Calculated properties

compound	symmetry	theory	formation enthalpy [eV/atom]
MgBe₂F₆	C2	DFT-r2SCAN	-3.55